DFT results

* Nb2W2Mo (100) surface (C2/m, No. 12), d_slab = 19.7 Å: PET-MAD-S 1.6 (machine-learned potential) surface energy per unit area 3.41 J/m2
* TiTaAl4 (100) surface (P2/m, No. 10), d_slab = 18.1 Å: DFT-LDA surface energy per unit area 1.97 J/m2
* NiCo2SiGe (P3m1), (11-20) surface, 5.7 Å film: GGA-PBEsol surface energy per unit area 2.00 J/m2
* CoAgCu2 (11-20) surface (P-6m2, No. 187), d_slab = 3.9 Å: r²SCAN (remark: doubtful: it includes the strain energy of another functional's geometry) surface energy per unit area 1.47 J/m2
* Pd2BiSb (11-20) surface (P-6m2, No. 187), d_slab = 10.5 Å: MACE-MPA-0 (machine-learned potential) surface energy per unit area 0.67 J/m2
* MnP-type platinum silicide (010) surface, d_slab = 10.8 Å: AM05 (remark: doubtful: it includes the strain energy of another functional's geometry) surface energy per unit area 1.66 J/m2
* CoNiCuAl3 (010) surface (Amm2, No. 38), d_slab = 6.1 Å: SevenNet-l3i5 (machine-learned potential) surface energy per unit area 1.32 J/m2
* Fe2CoNi (110) surface (P4/mmm, No. 123), d_slab = 7.2 Å: EAM (force field) surface energy per unit area 1.76 J/m2